DFT results

When an O atom (bonded to 2 In, 1 Ga and 1 Zn; 3.26 Å from the defect) at interstitial H (charge +1; as a hydroxyl; nearest metals Zn at 2.5 Å, Ga at 2.5 Å, In at 2.6 Å, In at 3.4 Å and In at 3.4 Å) in glassy InGaZnO4 is calculated with r2SCAN (remark: such values missed their lab check; a learned potential made the glass), the C_Q(¹⁷O) is -3.64 MHz and the asymmetry parameter η of the electric field gradient tensor is 0.74.
We ran r2SCAN with semicore states on an O atom (bonded to 1 In and 3 Zn at 1.93 to 2.19 Å) in non-crystalline In–Ga–Zn oxide with [In]:[Ga]:[Zn] = 1:3:6 (defect-free quenched configuration #4) (remark: such values missed their lab check; a learned potential made the glass) and found that its C_Q(¹⁷O) is -1.81 MHz.
We ran HSE06 on r2SCAN geometries on an O atom (bonded to 3 Ga and 1 Zn at 1.86 to 2.31 Å) in non-crystalline In–Ga–Zn oxide with [In]:[Ga]:[Zn] = 4:2:3 (defect-free quenched configuration #6) (remark: such values missed their lab check; a learned potential made the glass) and found that its C_Q(¹⁷O) is 2.80 MHz.
When an O atom (bonded to 2 In and 2 Zn; 3.21 Å from the defect) (the lower in coupling of 2 such) at an O vacancy holding one H (charge +1; as H on metal; the missing O was bonded to 3 In and 1 Zn; nearest metals Zn at 1.8 Å, In at 2.2 Å, In at 2.3 Å, In at 2.5 Å and In at 3.6 Å) in non-crystalline In–Ga–Zn oxide with [In]:[Ga]:[Zn] = 5:1:3 is calculated with HSE06 on r2SCAN geometries (remark: such values missed their lab check; a learned potential made the glass), the C_Q(¹⁷O) is 3.22 MHz.
When an O atom (bonded to 1 Ga and 4 Zn; to 4 Zn without the defect; 3.57 Å from the defect) at interstitial H (charge -1; as H on metal; nearest metals Zn at 1.6 Å, Ga at 2.2 Å, Zn at 2.7 Å, Ga at 2.9 Å and In at 3.0 Å) in amorphous In-Ga-Zn oxide (In:Ga:Zn = 1:3:2) is calculated with LAK on r2SCAN geometries (remark: such values missed their lab check; a learned potential made the glass; usually not the lowest form at this charge), the C_Q(¹⁷O) is 3.40 MHz.
When an O atom (bonded to 1 In, 1 Ga and 2 Zn; to 1 In and 2 Zn without the defect; 3.73 Å from the defect) at interstitial H (charge -1; as H on metal; nearest metals In at 1.8 Å, Zn at 1.9 Å, Zn at 1.9 Å, Zn at 2.3 Å and Ga at 3.2 Å) in non-crystalline In–Ga–Zn oxide with [In]:[Ga]:[Zn] = 2:1:1 is calculated with r2SCAN (remark: such values missed their lab check; a learned potential made the glass; usually not the lowest form at this charge), the C_Q(¹⁷O) is 2.99 MHz and the asymmetry parameter η of the electric field gradient tensor is 0.79.
When an O atom (bonded to 2 In and 1 Ga; 2.96 Å from the defect) at an O vacancy (charge 0; the missing O was bonded to 3 In and 1 Ga; nearest metals In at 1.3 Å, Ga at 2.0 Å, In at 2.4 Å, In at 2.5 Å and Zn at 3.1 Å) in non-crystalline In–Ga–Zn oxide with [In]:[Ga]:[Zn] = 1:2:1 is calculated with r2SCAN (remark: such values missed their lab check; a learned potential made the glass), the C_Q(¹⁷O) is 5.77 MHz and the asymmetry parameter η of the electric field gradient tensor is 0.33.
We ran LAK on r2SCAN geometries on an O atom (bonded to 4 In; 2.91 Å from the defect) at an O vacancy (charge +2; the missing O was bonded to 3 In and 1 Zn; nearest metals In at 2.1 Å, In at 2.2 Å, Zn at 2.3 Å, In at 2.7 Å and Zn at 3.2 Å) in amorphous indium-zinc oxide (2:1 In:Zn) (remark: such values missed their lab check; a learned potential made the glass; includes a lasting rearrangement of the glass; the sign means little, as η is near 1) and found that its C_Q(¹⁷O) is 1.18 MHz.
When an O atom (bonded to 3 In; 3.88 Å from the defect) at interstitial H (charge -1; as a hydroxyl; nearest metals Ga at 2.5 Å, Zn at 2.7 Å, In at 2.7 Å, Zn at 3.1 Å and In at 3.2 Å) in non-crystalline In–Ga–Zn oxide with [In]:[Ga]:[Zn] = 4:1:1 is calculated with HSE06 on r2SCAN geometries (remark: such values missed their lab check; a learned potential made the glass; it may ionize in a larger cell; metals trap two of the electrons, and in HSE06 such forms are almost never as stable as charge +1), the C_Q(¹⁷O) is 5.35 MHz.
We ran HSE06 on r2SCAN geometries on an O atom (bonded to 1 In, 1 Ga and 1 Zn; 3.32 Å from the defect) at interstitial H (charge -1; as a hydroxyl; nearest metals Ga at 2.5 Å, Ga at 2.6 Å, Zn at 2.7 Å, Zn at 2.7 Å and Zn at 3.0 Å) in non-crystalline In–Ga–Zn oxide with [In]:[Ga]:[Zn] = 2:1:2 (remark: such values missed their lab check; a learned potential made the glass; it may ionize in a larger cell; metals trap two of the electrons, and in HSE06 such forms are almost never as stable as charge +1; includes a lasting rearrangement of the glass) and found that its C_Q(¹⁷O) is 6.09 MHz.
We ran LAK on r2SCAN geometries on an O atom (bonded to 3 In and 1 Zn; 2.98 Å from the defect) at interstitial H (charge -1; as H on metal; nearest metals Zn at 1.8 Å, In at 2.0 Å, In at 2.1 Å, Zn at 3.2 Å and In at 3.3 Å) in non-crystalline In–Ga–Zn oxide with [In]:[Ga]:[Zn] = 10:1:1 (remark: such values missed their lab check; a learned potential made the glass; usually not the lowest form at this charge; the sign means little, as η is near 1) and found that its C_Q(¹⁷O) is -2.08 MHz.